First-principles data

GaInO$_4$Zn in P2/m, O–W defect pair ($\mathrm{O_{i}}$–$\mathrm{W_{In}}$), with its cations ordered, in its lowest form at each charge
functional: DD-r2SCAN
remark: not checked against measurements
(3+/+) defect level above the top of the valence band: 1.94 eV
pressure coefficient of the (+3/+1) charge transition level with respect to the valence band edge: -19 meV/GPa
linear pressure coefficient of E$_{CBM}$ − ε(+3/+1): 42 meV/GPa

otherwise clean Si(001)-2×1 with one P atom in the nearest top site of the same kind that isn't bonded to the site, reaction SiH2Cl* → SiH2* + Cl* (decomposition of an adsorbed fragment; the group's Cl moves to a surface Si atom that is three or more bonds from its site, and its Si atom bonds to a surface Si atom that is two bonds from its site) at the two atoms of one dimer (Si-SiH2Cl and Si-Cl), 2.36 nm² cell
functional: r2SCAN+rVV10
remark: not checked against measurements; a state with two lone dangling bonds may have a lower, spin-polarized form; its electronic state is in doubt
ΔE$_{rxn}$: -0.73 eV